compound  symmetry  system  theory  remark  result
monoclinic HfO₂  -  Co_Hf defect, total magnetic moment 3 μB for q = +2 and 2 μB for q = +1, metastable configuration at q = +1  HISS  the same atoms are lower as another defect; the spin is unsure; a lower electronic state was found; the host also self-traps holes; such values missed their lab check  vertical valence-band-to-defect transition energy, initial charge +2 2.11 eV
α-Al2O3  R-3c  interstitial Ru, net spin 2 μB at charge 0 and 1 μB at charge -1  HISS  the spin is unsure; a lower electronic state was found; one charge is never the lowest (negative U); such values missed their lab check  vertical excitation energy from the defect level to the CBM, initial charge state -1 4.43 eV; vertical transition energy for radiative hole capture, initial charge state -1 5.01 eV
HfZrO4  Pc  Ga on Hf's site, net spin 2 μB at charge +1 and 1 μB at charge 0, in a metastable form at charge 0  DD-r²SCAN  the same atoms are lower as another defect; the host also self-traps holes; such values missed their lab check  vertical valence-band-to-defect transition energy, initial charge +1 2.38 eV
4H-SiC  -  Va_C defect, at the k site of C, total magnetic moment 1 μ_B for q = -1 and 0 μ_B for q = -2  HISS  one charge is never the lowest (negative U); this level is far from its measurements; such values missed their lab check  vertical excitation energy from the defect level to the CBM, initial charge state -2 1.28 eV; vertical transition energy for radiative hole capture, initial charge state -2 2.40 eV
cubic In₂O₃  -  Va_In defect, In site surrounded by 6 O atoms averaging 2.19 Å away, m_tot(q = +1) = 2 μB, m_tot(q = 0) = 1 μB  HSE06  the same atoms are lower as another defect; the host also self-traps holes; such energies were too low in their lab check  vertical valence-band-to-defect transition energy, initial charge +1 1.94 eV
wurtzite GaN  P63mc  Sc on Ga's site next to a vacancy of N, net spin 1 μB at charge 0 and 2 μB at charge -1  HISS  the spin is unsure; such values missed their lab check  vertical excitation energy from the defect level to the CBM, initial charge state -1 1.21 eV; vertical transition energy for radiative hole capture, initial charge state -1 2.85 eV
beta-Ga₂O₃  C2/m, #12  W_Ga defect, Ga site surrounded by 6 O atoms averaging 2.00 Å away, m_tot(q = +1) = 2 μB, m_tot(q = 0) = 3 μB  HISS  such values missed their lab check  vertical excitation energy from the defect level to the CBM, initial charge state 0 1.85 eV
monoclinic ZrO₂  -  Re_Zr defect, net magnetization 1 μB (q = -2), 0 μB (q = -3)  HISS  one charge is never the lowest (negative U); the spin is unsure; such values missed their lab check  vertical excitation energy from the defect level to the CBM, initial charge state -3 1.62 eV
beta-Si₃N₄  -  Sn_Si defect, net magnetization 0 μB (q = 0), 1 μB (q = -1)  HISS  one charge is never the lowest (negative U); such values missed their lab check  vertical excitation energy from the defect level to the CBM, initial charge state -1 2.48 eV; vertical transition energy for radiative hole capture, initial charge state -1 4.14 eV
diamond cubic Si  -  Hᵢ-Cᵢ, net magnetization 1 μB (q = 0), 0 μB (q = -1)  DD-r²SCAN  such values missed their lab check  vertical excitation energy from the defect level to the CBM, initial charge state -1 0.30 eV; vertical transition energy for radiative hole capture, initial charge state -1 0.85 eV
InGaZnO₄  P2/m, #10  Va_O-Li_Zn, cation-ordered structure, O site coordinated by 3 In + 1 Zn (mean distance 2.12 Å), total magnetic moment 1 μB for q = 0 and 0 μB for q = -1  HSE06  one charge is never the lowest (negative U); such energies were too low in their lab check  vertical excitation energy from the defect level to the CBM, initial charge state -1 1.14 eV; vertical transition energy for radiative hole capture, initial charge state -1 1.88 eV
α-quartz SiO2  P3221  interstitial O, net spin 0 μB at charge 0 and 1 μB at charge -1  HSE06  a lower electronic state was found; such energies were too low in their lab check  vertical excitation energy from the defect level to the CBM, initial charge state -1 7.24 eV; vertical transition energy for radiative hole capture, initial charge state -1 0.59 eV
A-type La₂O₃  -  Zr_La defect, net magnetization 1 μB (q = 0), 0 μB (q = -1)  HSE06  such energies were too low in their lab check  vertical excitation energy from the defect level to the CBM, initial charge state -1 1.32 eV